Calculated properties

- reaction Mo((CH3)3CN)2(N(CH3)2)2(g) + 3/2 CH3OH(g) → Mo(s) + 4 HCN(g) + 3/2 CO(g) + 8 CH4(g): optB88-vdW//rev-vdW-DF2 (remark: this method missed its lab check, putting depositions too far uphill) reaction energy from total electronic energies 4.49 eV, Gibbs free energy of reaction at 200 °C and 1 bar partial pressure of each gas -4.15 eV, Gibbs free energy of reaction at 300 °C and 1 bar partial pressure of each gas -5.73 eV, Gibbs free energy of reaction at 400 °C and 1 bar partial pressure of each gas -7.30 eV
- reaction 1/3 Ru3(CO)12(g) + 4 N2O(g) → Ru(s) + 4 CO2(g) + 4 N2(g): rev-vdW-DF2 (remark: this method missed its lab check, putting depositions too far uphill) reaction energy from total electronic energies -10.68 eV, Gibbs free energy of reaction at 200 °C and 1 bar partial pressure of each gas -13.14 eV, Gibbs free energy of reaction at 300 °C and 1 bar partial pressure of each gas -13.62 eV, Gibbs free energy of reaction at 400 °C and 1 bar partial pressure of each gas -14.10 eV